| Crystal | Case | Theory | Remark | Result |
|---|---|---|---|---|
| O-deficient site (V_O) with added F close to the a-SiO2/a-InGaZnO4 interface | in the amorphous InGaZnO4, 2.2 Å away from interface 1 | hybrid DFT (HSE06) | one site in one model; not checked against measurements | fluorine binding energy (positive when bound, relative to the free atom) for a charge-conserving reaction at q = +1 6.04 eV; binding energy of F relative to a free F atom (positive if bound), Fermi level at the CBM of amorphous InGaZnO4 5.29 eV |
| Al_Ga with added F near the a-Al2O3/a-InGaZnO4 interface | in the amorphous InGaZnO4, 6.3 Å away from interface 1 | DFT (r2SCAN) | one site in one model; not checked against measurements | binding energy with respect to atomic F (positive = exothermic binding) at E_F = E_V of amorphous InGaZnO4 1.62 eV; dissociation energy for release of a free F atom, E_F at midgap of a-InGaZnO4 2.38 eV; binding energy of F relative to a free F atom (positive if bound), Fermi level at the CBM of amorphous InGaZnO4 3.13 eV |